DFT results

Calculations on ZnMgC in No. 93 with mBJ yield a mean electron mass of 0.16 m_e.

Calculations on Ge<sub>2</sub>AlTaO<sub>6</sub> in No. 148 (R-3 order with 100% unlike pairs) with GAM yield a mean electron mass of 1.62 m_e.